First-principles data

crystal & space group & method & remark & mixing energy relative to SrPdSi₃ and SrPdGe₃ in the I4mm structure [meV per atom] \\
\hline
SrPdSi₂Ge & C2 & MS-PBEl & doubtful: it includes the strain energy of another functional's geometry & 15.28 \\